Calculated properties

## FrRhF₄ (francium rhodium fluoride) (space group C2/c)
r²SCAN results
energy separation between the two highest valence bands: 0.00 eV

## CsCu₂ICl₂ (space group P2₁/m)
r²SCAN+rVV10 results
energy separation between the two highest valence bands: 0.10 eV